DFT results

Within r2SCAN, K3Mo2O7Br [P63/mmc] is found to have a density-of-states mass of conduction electrons of 12 m0, an effective conduction band density of states (300 K) of 1.1e+21 cm^-3, an E_CB2 − E_CB1 of 0.00 eV, an effective mass (holes) of 24 m0, a density of states effective mass of holes of 20 m0 and a N_V (300 K) of 2.3e+21 cm^-3. Within r2SCAN, Ag2Cr2O7 [P-1] is found to have a density-of-states mass of conduction electrons of 9.0 m0, an effective conduction band density of states (300 K) of 6.7e+20 cm^-3, an E_CB2 − E_CB1 of 0.02 eV, an effective mass (holes) of 3.3 m0, a density of states effective mass of holes of 5.0 m0 and a N_V (300 K) of 2.8e+20 cm^-3. Within r²SCAN+rVV10, Ag2HgCl4 [I-42m] is found to have a density-of-states mass of conduction electrons of 0.36 m0, an effective conduction band density of states (300 K) of 5.3e+18 cm^-3, an E_CB2 − E_CB1 of 3.07 eV, an effective mass (holes) of 2.2 m0, a density of states effective mass of holes of 3.4 m0 and a N_V (300 K) of 1.6e+20 cm^-3. Fr2ReCl6 [Fm-3m] was studied in r²SCAN+rVV10, where its density-of-states mass of conduction electrons equals 3.6 m0, its effective conduction band density of states (300 K) equals 1.7e+20 cm^-3, its energy difference from the first conduction band to the next with the same spin equals 0.06 eV, its effective mass (holes) equals 4.1 m0, its density of states effective mass of holes equals 4.9 m0 and its N_V (300 K) equals 2.7e+20 cm^-3. K2MnF6 (potassium hexafluoromanganate) [Fm-3m] was studied in r²SCAN+U, where its density-of-states mass of conduction electrons equals 5.6 m0, its effective conduction band density of states (300 K) equals 3.3e+20 cm^-3, its energy difference from the first conduction band to the next with the same spin equals 0.07 eV, its effective mass (holes) equals 9.8 m0, its density of states effective mass of holes equals 9.9 m0 and its N_V (300 K) equals 7.8e+20 cm^-3. Within r2SCAN, PaPuMoO6 [P-31c] is found to have a density-of-states mass of conduction electrons of 2.0 m0, an effective conduction band density of states (300 K) of 7.2e+19 cm^-3, an energy difference from the first conduction band to the next with the same spin of 0.03 eV, an E_CBM(opposite spin) − E_CBM of 0.84 eV, an effective mass (holes) of 4.4 m0 and a density of states effective mass of holes of 8.2 m0. LaCrGeO5 [Pbam] was studied in r²SCAN+U, where its density-of-states mass of conduction electrons equals 1.3 m0, its effective conduction band density of states (300 K) equals 3.6e+19 cm^-3, its energy difference from the first conduction band to the next with the same spin equals 0.21 eV, its effective mass (holes) equals 5.6 m0, its density of states effective mass of holes equals 6.2 m0 and its N_V (300 K) equals 3.8e+20 cm^-3. Within r2SCAN, Li3TaO4 (trilithium tantalate) [I4/mmm] is found to have a density-of-states mass of conduction electrons of 1.3 m0, an effective conduction band density of states (300 K) of 3.8e+19 cm^-3, an E_CB2 − E_CB1 of 2.18 eV, an effective mass (holes) of 1.9 m0, a density of states effective mass of holes of 6.2 m0 and a N_V (300 K) of 3.8e+20 cm^-3.